## ScIn3S6 (P21/m), (010) surface, 5.7 Å film
vdW-DF2 results
valence band maximum below the vacuum level: 6.58 eV

## Ga3NPAs (Imm2), (010) surface, 5.5 Å thick film
HSE06 hybrid DFT results
valence band maximum below the vacuum level: 5.05 eV

## LiSb3O4Cl2 (Amm2), (110) surface, 5.6 Å film
DFT (PBEsol) results
remark: doubtful: the cell's symmetry or starting geometry may have kept it from a lower structure
valence band maximum below the vacuum level: 5.23 eV

## Tl2MnSnTe4 (I-42m), (100) surface, 8.4 Å thick film
HISS results
remark: not the ground state
valence band maximum below the vacuum level: 6.06 eV

## SrCa3Ge2 (Pmc2_1), (110) surface, 12.8 Å thick film
HSE06 hybrid DFT results
valence band maximum below the vacuum level: 2.53 eV

## Fr4RbBr5 (Immm), (100) surface, 7.7 Å thick film
r2SCAN meta-GGA results
valence band maximum below the vacuum level: 5.37 eV

## ScSbO4 (P2_1/c), (001) surface, 5.3 Å thick film
HISS results
valence band maximum below the vacuum level: 8.73 eV

## Ga4AlN2P3 (R3m), (11-20) surface, 3.6 Å thick film
r2SCAN+SOC results
valence band maximum below the vacuum level: 5.99 eV

## BiTeCl (P6_3mc), atomically thin sheet, 1-layer slab
rev-vdW-DF2 results
remark: doubtful
valence band maximum below the vacuum level: 6.01 eV

## VCl3 (P-31m), sheet, 2 layers
HSE06+D3 results
valence band maximum below the vacuum level: 7.82 eV

## α-cristobalite BeF2 (P41212), (001) surface, 8.3 Å film
HSE06 hybrid DFT results
valence band maximum below the vacuum level: 11.03 eV

## LiMgH3 (R-3), (11-20) surface, 9.9 Å thick film
rMGGAC results
valence band maximum below the vacuum level: 5.64 eV

## MgZn4O5 (Immm), (010) surface, 8.5 Å film
r2SCAN meta-GGA results
valence band maximum below the vacuum level: 5.14 eV

## PbRuTeO6 (P312), (11-20) surface, 5.3 Å thick film
HSE06 hybrid DFT results
valence band maximum below the vacuum level: 6.55 eV

## V2SiN2S2 (P-6m2), (11-20) surface, 6.0 Å thick film
HSE06 hybrid DFT results
remark: doubtful
valence band maximum below the vacuum level: 6.05 eV

## BeCd2ZnS4 (R3m), (11-20) surface, 3.8 Å thick film
DFT (PBEsol) results
valence band maximum below the vacuum level: 6.29 eV

## K2HgTe2 (C2/m), (001) surface, 8.4 Å thick film
HSE06 hybrid DFT results
valence band maximum below the vacuum level: 4.52 eV

## Na3Ba3PBi2 (P-62m), (10-10) surface, 14.5 Å thick film
DFT (PBEsol) results
valence band maximum below the vacuum level: 2.92 eV

## Mo2SSeTe2, neutral Se vacancy in a sheet, 36-atom cell
N12-SX results
remark: doubtful
valence band maximum below the vacuum level: 5.32 eV

## CuSn2As3 (Cc), (010) surface, 12.4 Å thick film
HSE06 hybrid DFT results
valence band maximum below the vacuum level: 4.64 eV

## HgZn2Te3 (Imm2), (010) surface, 19.7 Å thick film
HSE06 hybrid DFT results
valence band maximum below the vacuum level: 5.43 eV

## Ba2HfS2Se2 (I4/mmm), (100) surface, 12.3 Å film
r2SCAN meta-GGA results
valence band maximum below the vacuum level: 4.53 eV

## RbKBi2O4 (C2), (100) surface, 6.5 Å thick film
HSE06 hybrid DFT results
valence band maximum below the vacuum level: 5.26 eV

## BeZn3S4 (I-42m), (100) surface, 5.2 Å thick film
r2SCAN meta-GGA results
valence band maximum below the vacuum level: 6.40 eV

## Al2BiSbO8 (Cmmm), (010) surface, 9.8 Å film
r2SCAN meta-GGA results
valence band maximum below the vacuum level: 7.91 eV

## ZrSnS3Se (Pmn21), sheet, 2 layers
rMS-RPBEl results
remark: doubtful
valence band maximum below the vacuum level: 6.29 eV

## pyrite-type SiN2, (110) surface, 6.3 Å thick film
WC results
valence band maximum below the vacuum level: 5.50 eV

## Zr2Sn3Se10 (C2/m), atomically thin sheet, 1-layer slab
DFT-LDA results
valence band maximum below the vacuum level: 5.97 eV

## K2HSBr (P2_1/m), (010) surface, 7.2 Å thick film
mBEEF results
valence band maximum below the vacuum level: 5.18 eV

## MgS2 (R-3m), (11-20) surface, 3.9 Å thick film
r2SCAN+D4 results
valence band maximum below the vacuum level: 5.91 eV

## Ca3Ag2F8 (P2/m), (100) surface, 13.3 Å film
DFT (PBEsol) results
valence band maximum below the vacuum level: 5.53 eV

## Cs2TeCl4Br2 (I4/mmm), (100) surface, 7.5 Å thick film
HSE06 hybrid DFT results
valence band maximum below the vacuum level: 6.82 eV